Calculated properties

Compound & System & Functional & Remark & C Bader charge (core-hole state, incl. hole charge) [e] & Bader electrons gained by the adsorbate upon core-hole creation (overestimates the charge transfer) \\
\hline
adsorbate-free Cu (111) facet & C atom (in C5CrO5; bonded to O and Cr) of reacted Cr(CO)6 (split into C5CrO5 (on Cu) and CO (on Cu)), coverage = 1.14/nm2 & r2SCAN on r2SCAN+rVV10 geometries & other products may be lower; a charge-transfer final state, so the main line may lie higher & 0.28 & 0.82 \\